rutile titanium dioxide (P4_2/mnm), Ni_Ti, at the chemical potential limit most favorable to the defect
functional: r2SCAN with HSE06 band edges
remark: further charges may be stable
defect formation energy E^f for a mid-gap Fermi level: 0.50 eV

ordered Hf0.25Ti0.75O2 (P-1), F_O, Wyckoff position 2i (0.42, 0.63, 0.65), at the chemical potential limit that most favours the defect
functional: r2SCAN with HSE06 band edges
remark: further charges may be stable
defect formation energy E^f for a mid-gap Fermi level: -1.19 eV